Calculated properties

[PBEsol] Mn substituting for Sc at the coincidence interface of Al3Sc(111) with Ti-terminated TiN(111), one solute atom per 0.87 nm², with TiN strained -3.4% and -3.4% to fit a 1:4 surface-cell match at 0° rotation (remark: not checked against measurements; an idealized interface, with no sites tried inside the TiN): segregation energy from a substitutional site in bulk Al3Sc (negative if bound) (most stable site) = -0.84 eV
[r2SCAN] Co substituting for Al at the Σ3 (112)[1-10] symmetric tilt grain boundary in L12 Al3Sc, substituting for Al 0.9 Å from the boundary plane, one solute atom per 1.64 nm² (remark: not checked against measurements): segregation energy from a substitutional site in bulk Al3Sc (negative if bound) = 0.17 eV